Calculated properties

At the PBEsol on HSE06 geometries level, Ir on Si's site in β-Si3N4 [P63/m] (charge -2, spin 1/2, about C1 symmetry) (remark: the ground state is unsure) shows a total spin-up minus spin-down population of the Ir atoms of 0.56 electrons, a total spin-up minus spin-down population of the N atoms of 0.33 electrons and a total spin-up minus spin-down population of the Si atoms of 0.10 electrons.